B2GP-PLYP-D3(BJ)//ωB97X-D3(BJ) run on gaseous MoOBr⁺, triplet, cation of: bromooxomolybdenum (remark: the singlet is spin-contaminated, so the true gap is probably about twice this) finished: Eel(S = 0) − Eel(S = 1) = 0.26 eV
PBE0-D3(BJ)//ωB97X-D3(BJ) run on gaseous Sb(SiH3), name: (silyl)antimony (remark: the singlet is spin-contaminated, so the true gap is probably about twice this) finished: Eel(S = 0) − Eel(S = 1) = 0.29 eV
ωB97M-V//ωB97X-D3(BJ) run on gaseous MoOClI, name: chloroiodooxomolybdenum (remark: the singlet is spin-contaminated, so the true gap is probably about twice this) finished: Eel(S = 0) − Eel(S = 1) = 0.28 eV
r2SCAN-D4//ωB97X-D3(BJ) run on gaseous TiMeCl, name: chloro(methyl)titanium (remark: the singlet is spin-contaminated, so the true gap is probably about twice this) finished: Eel(S = 0) − Eel(S = 1) = 0.41 eV
B2GP-PLYP-D3(BJ)//ωB97X-D3(BJ) run on gaseous Ir(MeCp)(CO), name: carbonyl(methylcyclopentadienyl)iridium (remark: the singlet is spin-contaminated, so the true gap may differ much; a ground state's spin is unsure) finished: Eel(S = 0) − Eel(S = 1) = 0.00 eV
PBE0-D3(BJ)//ωB97X-D3(BJ) run on gaseous WCl3⁺, triplet, cation of: tungsten trichloride (remark: the singlet is spin-contaminated, so the true gap may differ much; a ground state's spin is unsure) finished: Eel(S = 0) − Eel(S = 1) = 0.13 eV
ωB97M-V//ωB97X-D3(BJ) run on gaseous ReO(OMe), name: methoxooxorhenium (remark: the singlet is spin-contaminated, so the true gap is probably about twice this) finished: Eel(S = 0) − Eel(S = 1) = 0.37 eV
r2SCAN-D4//ωB97X-D3(BJ) run on gaseous MoOF⁺, triplet, cation of: fluorooxomolybdenum (remark: the singlet is spin-contaminated, so the true gap is probably about twice this) finished: Eel(S = 0) − Eel(S = 1) = 0.15 eV